Simulation summary

When YInSc4AlN7 (Imm2) is calculated with DFT-PBE (remark: doubtful: the cell and its end members may not have kept one structure), the ΔE_mix vs. Imm2 Y2Sc4AlN7 and Imm2 In2Sc4AlN7 is 8.328 meV per atom.